RuSc2Sn, (110) surface slab, slab thickness of about 9 Å, indexed in the ordered cell, Ru atoms nearest the surface replaced with Fe by DFT (PBEsol) → density of states within about 0.2 eV of the Fermi energy 1.082 states/eV per atom, spin polarization ratio near the Fermi energy -29.85 %, max. atomic spin moment m_s 1.520 μB